Computed values

Q: What does HSE06 give for Nb3Ru6MnFe2 in Immm?
A: The spin polarization ratio near the Fermi energy is 30.66 %, the largest single-site spin moment (m_max) is 4.247 μ_B and the mixing energy relative to NbRu2Fe and NbRu2Mn in the Fm-3m structure is -13.46 meV per atom.

Q: What does LDA give for CoNi3Ga4Ge4 in I-42m, no. 121?
A: The electronic DOS in a window of about ±0.4 eV centered on the Fermi energy is 0.506 states/eV per atom.

Task: estimate the PBEsol result for LaNiZn in P4/nmm, no. 129.
Answer: lowest zone-centre optic mode frequency (negative when imaginary) 78.18 cm⁻¹, ρph(300 K) in the ab plane 25.16 μΩ cm, ρc (phonon-limited, 300 K) 83.84 μΩ cm, electron-phonon interaction constant lambda 0.619 and electron mean free path λ (300 K) 3.728 nm

Task: estimate the r2SCAN result for AlGa3O4 in C2 (remark: doubtful).
Answer: mh* (harmonic average over directions) 0.739 m_e

Q: What does N12-SX give for ordered YAl0.5In0.5O3 in Cm, no. 8 (-3% isotropic strain within the (100) plane)?
A: The theoretical band gap is 4.78 eV.

Task: estimate the PBEsol result for ordered Mg0.5Cd0.5S0.5Te0.5 in R3m, no. 160.
Answer: volume per atom 28.3 Å^3/atom

Task: estimate the LDA result for LaMgGa2Al in I-4m2, no. 119.
Answer: formation energy -0.52 eV/atom

Q: What does TM give for HfNbSn in Fmm2, no. 42?
A: The volume per atom is 19.9 Å^3/atom.

Q: What does PET-OMAD-S (machine-learned potential) give for ScTiCu4SiAl in P4/mmm, no. 123?
A: The bulk elastic modulus is 126 GPa.

Q: What does LDA give for Sr8RuIr3 in Pm-3m (+2% uniaxial strain along [111])?
A: The volume per atom is 28.7 Å^3/atom.

Q: What does SevenNet-0 (machine-learned potential) give for HfNiBi in F-43m?
A: The volume per atom is 20.3 Å^3/atom.

Task: estimate the HSE06 result for TiTa2Ge2Si4 in C222, no. 21.
Answer: electronic DOS in a window of about ±0.2 eV centered on the Fermi energy 0.192 states/eV per atom

Task: estimate the r2SCAN result for Y4PSb3 in Cmmm.
Answer: theoretical band gap 0.00 eV

Task: estimate the AM05 result for MgFeF6 in R-3.
Answer: spin polarization ratio near the Fermi energy -100 % and largest single-site spin moment (m_max) 1.699 μ_B

Q: What does r2SCAN+D4 give for Ba2ZnF6 in P-3m1, no. 164?
A: The average high-frequency dielectric constant is 2.581, the n_avg (long-wavelength limit, mean over directions) is 1.607 and the linear birefringence (e-ray index minus o-ray index) is -0.002.

Task: estimate the r2SCAN result for MgScNO in Pmma, no. 51.
Answer: volume per atom 12.3 Å^3/atom

Task: estimate the HISS+SOC result for NaSnH in P21/m, no. 11.
Answer: electron effective mass 0.11 m_e

Q: What does HSE06 give for CaRh3GaGe in P-6m2, no. 187?
A: The theoretical band gap is 0.00 eV.

Task: estimate the DD-RSH-CAM result for ScCu2YO4 in P-3m1, no. 164 (in the unit cell of ScCu2InO4).
Answer: theoretical Eg^dir 4.858 eV

Task: estimate the HSE06+D3(BJ) result for MgZnPb2Br8 in C2/m.
Answer: electron effective mass 0.56 m_e

Q: What does evGW0@r2SCAN give for Pb3Ga2O6 in I4/mmm?
A: The theoretical band gap is 2.16 eV.

Task: estimate the PBEsol result for 2H-gallium(III) arsenide.
Answer: bulk elastic modulus 70 GPa
As measured, GaAs (zincblende, F-43m) has a bulk modulus of 75.4 GPa.

Q: What does PBEsol give for BeZnGe2Bi4 in I-4?
A: The bulk elastic modulus is 46 GPa.

Task: estimate the PET-OMAD-S (machine-learned potential) result for NaN3 in C2/m.
Answer: volume per atom 14.6 Å^3/atom